Computed values

glassy GeS2, reaction Ge-S + HBr → Ge-Br + H-S of one molecule with one Ge-S bond, at a typical Ge–S–Ge linkage of 98°, breaking bond 2.21 Å, target Ge bonded to 4 S, leaving S to 2 Ge; PBE0-D3(BJ) on r²SCAN+rVV10 geometries (remark: a learned potential made the glass; leaves out any barrier to the bond's final parting); computed transition-state band gap at Γ: 2.79 eV
Si28B24N54C8H10 model of amorphous SiBCN with 8 at.% hydrogen, reaction B-N + HBr → B-Br + H-N of one molecule with one B-N bond, at one representative 1.43 Å bond, attacked B coordinated to 2 N and 1 C, leaving N coordinated to 2 B and 1 Si at 107° and 120° to that bond; PBE0-D3(BJ) on r²SCAN+rVV10 geometries (remark: the glass is a bond-switching model; this glass's gap and easiest reactions may be those of defects; the attacked bond doesn't fully break); computed band gap E_g of the simulation cell (Γ point, product): 3.88 eV
a-SiC:H with 42 at.% H (modeled as Si40C44H60), reaction Si-Si + H2S → Si-SH + H-Si of one molecule with one Si-Si bond, at one 2.21 Å bond picked for a low transition state, with the attacked Si bonded to 1 H, 2 C and 1 Si, and the leaving Si to 3 C and 1 Si at angles of 88°, 100° and 115° to the bond; PBE0-D3(BJ) on r²SCAN+rVV10 geometries (remark: the glass is a bond-switching model; the attacked bond doesn't fully break); computed transition-state band gap at Γ: 4.16 eV; computed band gap E_g of the simulation cell (Γ point, product): 4.30 eV
OH-containing amorphous SiO2 (OH/Si molar ratio 1/6, cell composition Si36O75H6), reaction Si-OH + H2S → Si-SH + H2O of one molecule with one Si-OH bond, attack at Si with 4 O nearest neighbors, breaking a typical 1.62 Å bond to O, which has 1 H and 1 Si as neighbors and a bond angle of 114°; r²SCAN+rVV10 (remark: the glass is a bond-switching model; the highest of 2 saddles); computed transition-state band gap at Γ: 4.05 eV
glassy Zn2SiO4, reaction Si-O + NH3 → Si-NH2 + H-O of one molecule with one Si-O bond, for cleavage of one typical Si–O bond of length 1.61 Å, Si center bound to 4 O, departing O bound to 1 Si and 2 Zn, angles at O of 108° and 143° to the bond; r²SCAN+rVV10 (remark: a learned potential made the glass); computed E_LUMO − E_HOMO at Γ for the starting cell without the molecule: 2.74 eV; computed reactant-state energy gap of the cell at the Gamma point (molecule alongside): 2.69 eV
glassy ZnSnO3, reaction Sn-O + H2O → Sn-OH + H-O of one molecule with one Sn-O bond, for one 2.02 Å bond chosen for a low-energy transition state, attacked Sn bonded to 5 O, leaving O bonded to 1 Zn and 2 Sn at 117° and 141° to that bond; PBE0-D3(BJ) on r²SCAN+rVV10 geometries (remark: a learned potential made the glass); computed E_LUMO − E_HOMO at Γ for the starting cell without the molecule: 3.13 eV; computed reactant-state energy gap of the cell at the Gamma point (molecule alongside): 3.22 eV; computed transition-state band gap at Γ: 3.17 eV; computed band gap E_g of the simulation cell (Γ point, product): 3.16 eV
BSG (Si30B8O72, B:Si = 4:15), reaction Si-O + H2 → Si-H + H-O of one molecule with one Si-O bond, r(Si–O) = 1.62 Å, θ(Si–O–B) = 136°, one bond selected for low E_TS, attacked Si CN = 4 (O), leaving O CN = 1 (B) + 1 (Si); r²SCAN+rVV10 (remark: the glass is a bond-switching model); computed E_LUMO − E_HOMO at Γ for the starting cell without the molecule: 6.20 eV; computed reactant-state energy gap of the cell at the Gamma point (molecule alongside): 6.25 eV; computed transition-state band gap at Γ: 5.61 eV; computed band gap E_g of the simulation cell (Γ point, product): 6.28 eV
amorphous WO3, reaction W-O + H2S → W-SH + H-O of one molecule with one W-O bond, at one 1.7 Å bond picked for a low transition state, with the attacked W bonded to 4 O, and the leaving O to 1 W; PBE0-D3(BJ) on r²SCAN+rVV10 geometries (remark: a learned potential made the glass; its cells are open ones, with large voids); computed E_LUMO − E_HOMO at Γ for the starting cell without the molecule: 4.42 eV; computed reactant-state energy gap of the cell at the Gamma point (molecule alongside): 4.40 eV
glassy InGaZnO4, reaction In-O + HF → In-F + H-O of one molecule with one In-O bond, one 2.2 Å bond, chosen for its low-lying saddle point, between the attacked In (bonded to 5 O) and the leaving O (bonded to 2 Zn and 2 In, at 103°, 104° and 105° to the bond); PBE0-D3(BJ) on r²SCAN+rVV10 geometries (remark: a learned potential made the glass; the molecule falls apart with no barrier); computed band gap E_g of the simulation cell (Γ point, product): 3.34 eV
glassy Zr2Al2O7, reaction Zr-O + HBr → Zr-Br + H-O of one molecule with one Zr-O bond, one representative bond of length 2.11 Å between the attacked Zr (bound to 7 O) and the departing O (bound to 1 Al and 2 Zr, at 107° and 115° to the bond); PBE0-D3(BJ) on r²SCAN+rVV10 geometries (remark: a learned potential made the glass; the molecule falls apart with no barrier; the attacked bond doesn't fully break); computed band gap E_g of the simulation cell (Γ point, product): 5.62 eV
Si32P4O74 model of phosphosilicate glass with one phosphorus atom per eight silicon atoms, reaction Si-O + H2S → Si-SH + H-O of one molecule with one Si-O bond, for one 1.63 Å Si–O bond chosen for its low-energy transition state, attacked Si coordinated by 4 O, leaving O by 2 Si, Si–O–Si angle 127°; PBE0-D3(BJ) on r²SCAN+rVV10 geometries (remark: the glass is a bond-switching model); computed E_LUMO − E_HOMO at Γ for the starting cell without the molecule: 7.93 eV; computed reactant-state energy gap of the cell at the Gamma point (molecule alongside): 5.92 eV; computed transition-state band gap at Γ: 6.94 eV; computed band gap E_g of the simulation cell (Γ point, product): 6.76 eV
glassy GeSe, reaction Ge-Ge + HCl → Ge-Cl + H-Ge of one molecule with one Ge-Ge bond, reacting bond 2.58 Å long, chosen for a low transition-state energy, attacked atom Ge bonded to 3 Se and 1 Ge, leaving atom Ge bonded to 1 Se and 2 Ge, angles 93° and 97° to the bond; PBE0-D3(BJ) on r²SCAN+rVV10 geometries (remark: a learned potential made the glass); computed E_LUMO − E_HOMO at Γ for the starting cell without the molecule: 1.97 eV; computed reactant-state energy gap of the cell at the Gamma point (molecule alongside): 1.97 eV
amorphous Al2SiO5, reaction Al-O + NH3 → Al-NH2 + H-O of one molecule with one Al-O bond, at one 1.7 Å bond picked for a low transition state, with the attacked Al bonded to 4 O, and the leaving O to 2 Al at an angle of 126° to the bond; PBE0-D3(BJ) on r²SCAN+rVV10 geometries (remark: a learned potential made the glass; the attacked bond doesn't fully break); computed transition-state band gap at Γ: 6.52 eV; computed band gap E_g of the simulation cell (Γ point, product): 6.64 eV
glassy Hf2Si2O5N2, reaction Hf-O + HCl → Hf-Cl + H-O of one molecule with one Hf-O bond, for one typical 2.33 Å bond joining the target Hf (neighbors: 5 O, 3 N) to the leaving O (neighbors: 1 Si, 2 Hf, angles to this bond 92° and 100°); PBE0-D3(BJ) on r²SCAN+rVV10 geometries (remark: a learned potential made the glass); computed E_LUMO − E_HOMO at Γ for the starting cell without the molecule: 5.32 eV
hydrogenated amorphous silicon carbon nitride (SiCN:H) with 21 at.% H (model composition Si46N32C26H28), reaction Si-H + HCl → Si-Cl + H2 of one molecule with one Si-H bond, at one 1.49 Å bond picked for a low transition state and for a low product, with the attacked Si bonded to 1 H, 2 N and 1 C, and the leaving H to 1 Si; PBE0-D3(BJ) on r²SCAN+rVV10 geometries (remark: the glass is a bond-switching model; this glass's gap and easiest reactions may be those of defects); computed E_LUMO − E_HOMO at Γ for the starting cell without the molecule: 4.65 eV; computed reactant-state energy gap of the cell at the Gamma point (molecule alongside): 4.65 eV; computed transition-state band gap at Γ: 4.60 eV; computed band gap E_g of the simulation cell (Γ point, product): 4.63 eV
densified non-crystalline SiO2, reaction Si-O + HCl → Si-Cl + H-O of one molecule with one Si-O bond, at a typical Si–O–Si linkage of 124°, breaking bond 1.63 Å, target Si bonded to 4 O, leaving O to 2 Si; PBE0-D3(BJ) on r²SCAN+rVV10 geometries (remark: the glass is a bond-switching model; the attacked bond doesn't fully break); computed transition-state band gap at Γ: 7.01 eV; computed band gap E_g of the simulation cell (Γ point, product): 7.30 eV
glassy As2Se3, reaction Se-Se + H2O → Se-OH + H-Se of one molecule with one Se-Se bond, typical homopolar bond of 2.36 Å, target Se with 1 Se and 1 As neighbours, departing Se with 1 Se and 1 As neighbours, making 108° with the bond; PBE0-D3(BJ) on r²SCAN+rVV10 geometries (remark: a learned potential made the glass; the highest of 2 saddles); computed transition-state band gap at Γ: 2.44 eV
silicon-rich hydrogenated amorphous silicon nitride (SiN:H) with 13% H (modelled as Si52N56H16), reaction Si-Si + H2 → Si-H + H-Si of one molecule with one Si-Si bond, at one 2.43 Å bond picked as typical, with the attacked Si bonded to 1 H, 2 N and 1 Si, and the leaving Si to 3 N and 1 Si at angles of 91°, 98° and 145° to the bond; PBE0-D3(BJ) on r²SCAN+rVV10 geometries (remark: the glass is a bond-switching model); computed E_LUMO − E_HOMO at Γ for the starting cell without the molecule: 3.99 eV; computed reactant-state energy gap of the cell at the Gamma point (molecule alongside): 3.98 eV; computed transition-state band gap at Γ: 3.79 eV; computed band gap E_g of the simulation cell (Γ point, product): 4.21 eV
amorphous porous organosilicate (SiCOH) with a 2:3 molar ratio of methyl groups to silicon (Si27C18O45H54 structural model), reaction Si-CH3 + CH3OH → Si-OCH3 + CH4 of one molecule with one Si-CH3 bond, attack at the Si of one SiO3C1 unit, 1.84 Å bond taken as typical, leaving C attached to 3 H and 1 Si at 111°, 111° and 111° to this bond; PBE0-D3(BJ) on r²SCAN+rVV10 geometries (remark: the glass is a bond-switching model); computed E_LUMO − E_HOMO at Γ for the starting cell without the molecule: 7.77 eV; computed reactant-state energy gap of the cell at the Gamma point (molecule alongside): 6.78 eV; computed transition-state band gap at Γ: 6.65 eV; computed band gap E_g of the simulation cell (Γ point, product): 7.49 eV
glassy La2O3, reaction La-O + H2 → La-H + H-O of one molecule with one La-O bond, for one 2.86 Å bond chosen as representative, with 8 O around the La under attack and 4 La around the leaving O, at 92°, 93° and 159° to the bond; PBE0-D3(BJ) on r²SCAN+rVV10 geometries (remark: a learned potential made the glass; the molecule falls apart with no barrier); computed band gap E_g of the simulation cell (Γ point, product): 5.25 eV
glassy MgSiO3, reaction Si-O + HBr → Si-Br + H-O of one molecule with one Si-O bond, for cleavage of one typical Si–O bond of length 1.61 Å, Si center bound to 4 O, departing O bound to 1 Si and 2 Mg, angles at O of 112° and 125° to the bond; PBE0-D3(BJ) on r²SCAN+rVV10 geometries (remark: a learned potential made the glass; the molecule splits at another bond first); computed band gap E_g of the simulation cell (Γ point, product): 6.46 eV
glassy La2Hf2O7, reaction Hf-O + NH3 → Hf-NH2 + H-O of one molecule with one Hf-O bond, for cleavage of one typical Hf–O bond of length 2.02 Å, Hf center bound to 6 O, departing O bound to 2 Hf and 1 La, angles at O of 104° and 138° to the bond; PBE0-D3(BJ) on r²SCAN+rVV10 geometries (remark: a learned potential made the glass); computed E_LUMO − E_HOMO at Γ for the starting cell without the molecule: 5.87 eV; computed reactant-state energy gap of the cell at the Gamma point (molecule alongside): 5.95 eV
amorphous Nb2O5, reaction Nb-O + HCl → Nb-Cl + H-O of one molecule with one Nb-O bond, at one 1.79 Å bond picked for a low transition state, with the attacked Nb bonded to 6 O, and the leaving O to 2 Nb at an angle of 144° to the bond; PBE0-D3(BJ) on r²SCAN+rVV10 geometries (remark: a learned potential made the glass; the molecule falls apart with no barrier; the attacked bond doesn't fully break); computed band gap E_g of the simulation cell (Γ point, product): 4.98 eV
glassy Si4O5N2, reaction Si-N + HCl → Si-Cl + H-N of one molecule with one Si-N bond, one typical site, r(Si–N) = 1.73 Å, CN of attacked Si = 2 O + 2 N, CN of leaving N = 3 Si, θ(Si–N–Si) = 123°, 125° from the reacting bond; PBE0-D3(BJ) on r²SCAN+rVV10 geometries (remark: a learned potential made the glass); computed E_LUMO − E_HOMO at Γ for the starting cell without the molecule: 6.07 eV; computed reactant-state energy gap of the cell at the Gamma point (molecule alongside): 6.18 eV